Computed values

Formula; Space group; Case; Functional; Remark; Result
SrRuNiSi2; I-4m2, tetragonal; (100) face, 8.0 Å thick film; r²SCAN; -; average DOS within approximately ±0.2 eV of the Fermi level 0.348 states/eV per atom
Mg3Zn5Se4Te4; Pm; neutral Te vacancy (site 2 of 4), 32-atom cell; DD-RSH-CAM; -; "calculated width of the largest electronic gap close to E_F 2.321 eV; calculated E_LUMO − E_HOMO 2.321 eV"
Sr2Au3Bi; Fmmm, orthorhombic; Au_i^{0}, cell size N_atoms = 36; optB88-vdW; -; average DOS within approximately ±0.4 eV of the Fermi level 0.318 states/eV per atom
In2GaTeSe2; P3m1; Si substituting for Ga (next to 1 In and 3 Se), 16.7% Si; MN15; doubtful; "calculated width of the largest electronic gap close to E_F 0.419 eV; calculated E_LUMO − E_HOMO 0.000 eV; net magnetic moment of the simulation cell (spin only) 0.500 μ_B; maximum spin magnetic moment on a single atom 0.055 μ_B"
Ni7Sn; Fm-3m, cubic; Co_Ni (next to 12 Ni), 1 out of 28; MVS; -; "average DOS within approximately ±0.4 eV of the Fermi level 1.069 states/eV per atom; near-E_F spin polarization -69.89 %; net magnetic moment of the simulation cell (spin only) 16.45 μ_B; maximum spin magnetic moment on a single atom 2.146 μ_B"
NaRhSe2; R-3m; Cr substituting for Rh, 1 in 7; PBEsol; -; "net magnetic moment of the simulation cell (spin only) 3 μ_B; maximum spin magnetic moment on a single atom 2.717 μ_B"
Nb6WPt; I4/mmm, tetragonal; (100) face, 9.2 Å thick film; PBEsol; -; average DOS within approximately ±0.2 eV of the Fermi level 1.002 states/eV per atom
Pt2NiCu5; Pbam, orthorhombic; V_Ni^{0}, cell size N_atoms = 32; SOGGA; -; average DOS within approximately ±0.4 eV of the Fermi level 0.794 states/eV per atom
Mo2Ir3Rh3; P-6m2, hexagonal; Mo_Ir^{0}, cell size N_atoms = 24; r²SCAN; -; average DOS within approximately ±0.4 eV of the Fermi level 0.653 states/eV per atom
TiPd6In; P4/mmm, tetragonal; Ti_Pd^{0} (next to 8 Pd and 4 Ti), cell size N_atoms = 32; HSE06; -; average DOS within approximately ±0.4 eV of the Fermi level 0.297 states/eV per atom
LaTa2Ru3; P4/mmm; neutral Ru interstitial, 24-atom cell; PBEsol; -; average DOS within approximately ±0.4 eV of the Fermi level 0.645 states/eV per atom
Ti2C; Pnma, orthorhombic; (100) face, 14.9 Å thick film; LDA; -; calculated energy band gap 0.00 eV
Rh3S8; R-3; neutral S interstitial, 33-atom cell, Rh-rich; r2SCAN+rVV10; doubtful: it includes the strain energy of another functional's geometry; formation energy 3.85 eV
BaSr2CaSb2O; I4mm, tetragonal; (100) face, 4.9 Å thick film; LDA; -; conduction band minimum below the vacuum level 0.77 eV
HfFeIr2CoNiGa2; I2_12_12_1, orthorhombic; -; PBEsol; -; "crystal density 13.59 g/cm3; mean distance to the closest neighbouring atom 2.550 Å; unit-cell parameter a 5.610 Å; cell length b 5.615 Å; unit cell dimension c 13.59 Å; average distance from Co to its 13 nearest neighbors 2.710 Å"
ordered Cd0.8Hg0.2S0.2Se0.8; Imm2, orthorhombic; V_Cd^{0} (site 2 of 4), cell size N_atoms = 30; PBEsol; -; "calculated width of the largest electronic gap close to E_F 0.486 eV; calculated E_LUMO − E_HOMO 0.000 eV"